First-principles data

| Compound | Symmetry | Case | Method | Remark | Result |
|---|---|---|---|---|---|
| Al4 Au3 Ca2 In1 | P-4m2, tetragonal | point defect V_Au× (4-fold site), 30-atom cell | optB88-vdW | - | density of states N(E) averaged over approximately EF ± 0.4 eV 0.439 states/eV per atom |
| Fe3 Ni2 Pt4 | Imm2, orthorhombic | - | DFT (PBEsol) | - | average distance between Ni and its 12 nearest neighbours 2.614 Å |
| Cu5 Pt7 | P4mm, tetragonal | - | DFT (PBEsol) | - | density of states N(E) averaged over approximately EF ± 0.4 eV 1.000 states/eV per atom; Hill-averaged shear modulus GH 70.94 GPa; Young's modulus (Voigt–Reuss–Hill average) 193.3 GPa; elastic constant C11 365.7 GPa; elastic constant C12 160.0 GPa; elastic constant C13 206.2 GPa |
| MgFeC2O6 | R-3 | - | DFT (PBEsol) | - | density of states N(E) averaged over approximately EF ± 0.4 eV 0.350 states/eV per atom; spin polarization near the Fermi level -100 %; largest single-site spin moment (m_max) 3.490 μ_B |
| Rh1 Sc1 Zn4 | F-43m, cubic | point defect V_Sc×, 24-atom cell, from the pure elements | PET-MAD-S 1.6 (machine-learned potential) | - | E_form 2.8 eV |
| Co3Ni3Cu | P63/m | - | DFT (r2SCAN) | - | volume per atom 11 Å3/atom |
| Br2 Cl4 Cs2 Ir1 | I4/mmm, tetragonal | (100) surface plane, 11.1 Å film | hybrid DFT (HSE06) | doubtful | CBM depth below vacuum 6.1 eV |
| Ir1 Li3 O4 | P-1, triclinic | point defect V_Li× (site 2 of 2), 32-atom cell | DFT (r2SCAN) | - | computed E_gap (HOMO-LUMO) 0.044 eV |
| Ag4 Al1 Sc5 | P4/mmm, tetragonal | (110) surface plane, 9.6 Å film | DFT (r2SCAN) | - | avg. NN distance rNN 2.858 Å; separation of the film's two opposite outermost atomic planes 7.362 Å; shortest interatomic distance d_min 2.789 Å |
| In1 N1 Zr3 | Cmcm, orthorhombic | point defect V_Zr× (15-fold site), 30-atom cell, from the pure elements | optB88-vdW | doubtful: it includes the strain energy of another functional's geometry | E_form 3.1 eV |
| C1 Ga1 Ti2 | R-3m, rhombohedral | point defect C_i×, 64-atom cell | DFT (r2SCAN) | - | density of states N(E) averaged over approximately EF ± 0.4 eV 0.371 states/eV per atom |
| Cs1 Ga1 Hg2 Se4 | I222, orthorhombic | (010) surface plane, 12.4 Å film | DFT (PBEsol) | - | ionization potential 5.6 eV |
| NbRu2Al | Fm-3m | Ag substituting for Al, 25% Ag | DFT-LDA | - | density of states N(E) averaged over approximately EF ± 0.4 eV 0.536 states/eV per atom |
| N3 Sr2 V1 | C2/c, monoclinic | point defect Ti_V, 1 in 4 | MACE-MPA-0 (machine-learned potential) | - | energy of substitution 0.1 eV |
| Au1 Hf4 Ir1 | P4/mmm, tetragonal | (110) surface plane, 6.8 Å film | DFT (PBEsol) | - | density of states N(E) averaged over approximately EF ± 0.2 eV 1.067 states/eV per atom |
| Br2 Cu1 Li4 N1 | Immm, orthorhombic | (100) surface plane, 9.1 Å film | r2SCAN+D4 | - | E_surf 0.9 J/m^2 |